Compound & Symmetry & Theory & Remark & Result \\
\hline
monoclinic ordered Sn$_{0.1}$Si$_{0.3}$Ge$_{0.6}$ & Cm & DFT-PBEsol & - & shear modulus (VRH average) 49.08 GPa; Hill-averaged Young's modulus 119.6 GPa; largest normal-mode wavenumber at the simulation cell's Brillouin-zone center 392.2 cm⁻¹; ΔE$_{mix}$ vs. Imm2 SnGe$_9$ and Imm2 SnSi$_9$ 14.29 meV atom⁻¹; ν (Hill average) 0.219; Vickers hardness H$_V$ from an empirical formula 7.411 GPa \\
cubic Sc$_4$PN$_3$ & Pm$\bar{3}$m & DFT-PBEsol & - & shear modulus (VRH average) 122.4 GPa; Hill-averaged Young's modulus 293.0 GPa; largest normal-mode wavenumber at the simulation cell's Brillouin-zone center 548.7 cm⁻¹; ν (Hill average) 0.197; v$_L$ (polycrystal) 8.952 km s⁻¹; S-wave velocity of the polycrystalline material 5.500 km s⁻¹ \\
orthorhombic ordered ZnSe$_{0.5}$Te$_{0.5}$ & Pmc2$_1$ & Stillinger-Weber (force field) & - & shear modulus (VRH average) 31.77 GPa; Hill-averaged Young's modulus 83.43 GPa; ν (Hill average) 0.313; v$_L$ (polycrystal) 4.621 km s⁻¹; S-wave velocity of the polycrystalline material 2.411 km s⁻¹; Debye temperature from elastic constants 272.4 K \\
monoclinic Ba$_2$CN$_2$BrCl & Cm & DFT-PBEsol & - & shear modulus (VRH average) 11.29 GPa; Hill-averaged Young's modulus 30.79 GPa; largest normal-mode wavenumber at the simulation cell's Brillouin-zone center 1991 cm⁻¹; ΔE$_{mix}$ vs. C2/m Ba$_2$CN$_2$Br$_2$ and C2/m Ba$_2$CN$_2$Cl$_2$ 5.685 meV atom⁻¹; ν (Hill average) 0.364; v$_L$ (polycrystal) 3.596 km s⁻¹ \\
tetragonal Cu$_2$CdSiSe$_4$ & I$\bar{4}$2m & PET-OMat-S+D3(BJ) (machine-learned potential) & - & shear modulus (VRH average) 22.71 GPa; Hill-averaged Young's modulus 61.32 GPa; single-crystal elastic constant C11 89.47 GPa; single-crystal elastic constant C12 63.15 GPa; single-crystal elastic constant C13 58.75 GPa; single-crystal elastic constant C33 77.97 GPa \\
cubic Ba$_2$CrSbO$_6$ & Fm$\bar{3}$m & DFT-r2SCAN & - & shear modulus (VRH average) 110.8 GPa; Hill-averaged Young's modulus 270.8 GPa; maximum site-projected spin moment 2.579 Bohr magnetons; ν (Hill average) 0.222; v$_L$ (polycrystal) 6.702 km s⁻¹; S-wave velocity of the polycrystalline material 4.008 km s⁻¹ \\
orthorhombic HfPd$_3$Au$_2$ & Cmmm & SevenNet-l3i5 (machine-learned potential) & - & shear modulus (VRH average) 41.62 GPa; Hill-averaged Young's modulus 114.1 GPa; ν (Hill average) 0.370; v$_L$ (polycrystal) 3.727 km s⁻¹; S-wave velocity of the polycrystalline material 1.691 km s⁻¹; Debye temperature from elastic constants 220.9 K \\
rhombohedral Cd$_4$Zn$_3$S$_7$ & R3m & PET-OMat-S (machine-learned potential) & - & shear modulus (VRH average) 22.36 GPa; Hill-averaged Young's modulus 59.43 GPa; single-crystal elastic constant C11 90.05 GPa; single-crystal elastic constant C12 40.35 GPa; single-crystal elastic constant C13 37.98 GPa; single-crystal elastic constant C33 109.4 GPa \\
orthorhombic ordered Zr$_{0.25}$Ti$_{0.75}$B & Pmm2 & PET-OMat-S (machine-learned potential) & - & shear modulus (VRH average) 143.6 GPa; Hill-averaged Young's modulus 339.8 GPa; ν (Hill average) 0.183; v$_L$ (polycrystal) 8.567 km s⁻¹; S-wave velocity of the polycrystalline material 5.335 km s⁻¹; Debye temperature from elastic constants 776.8 K \\
tetragonal ScCuMnGe$_2$ & I$\bar{4}$m2 & DFT-HSE06 & doubtful & shear modulus (VRH average) 42.41 GPa; Hill-averaged Young's modulus 110.6 GPa; single-crystal elastic constant C11 150.9 GPa; single-crystal elastic constant C12 59.58 GPa; single-crystal elastic constant C13 64.10 GPa; single-crystal elastic constant C33 173.2 GPa \\
tetragonal PtAgCu$_6$ & P4/mmm & EAM (force field) & - & shear modulus (VRH average) 30.03 GPa; Hill-averaged Young's modulus 81.55 GPa; single-crystal elastic constant C11 110.5 GPa; single-crystal elastic constant C12 91.73 GPa; single-crystal elastic constant C13 83.46 GPa; single-crystal elastic constant C33 122.0 GPa \\
monoclinic K$_2$Al$_2$Se$_3$Te & C2 & SevenNet-0+D3(BJ) (machine-learned potential) & - & shear modulus (VRH average) 5.96 GPa; Hill-averaged Young's modulus 16.63 GPa; ν (Hill average) 0.395; v$_L$ (polycrystal) 3.115 km s⁻¹; S-wave velocity of the polycrystalline material 1.298 km s⁻¹; Debye temperature from elastic constants 142.1 K \\